- M-phase (P21/c) ZrO$_{2}$ (001) film with 6 layers of metal ions and vacuum on both sides, 2×1 cell, bare, 1 Be and 1 V_O per 54 Å² cell with Be substituted for Zr, dopants in the outermost cation layer: PBEsol on r2SCAN+rVV10 geometries (remark: not checked against measurements) solution energy (taking up wurtzite BeO and giving off monoclinic ZrO2) 0.664 eV per Be, change on doping in the vacuum-level step (face near the dopants minus far face) -0.27 eV